Task: estimate the rev-vdW-DF2 result for atomic Ir adsorbed on Al/Ir-terminated IrAl(110).
Answer: shortest adsorbate-to-substrate Ir–Al bond distance 2.33 Å and shortest adsorbate-surface Ir-Ir bond length 2.66 Å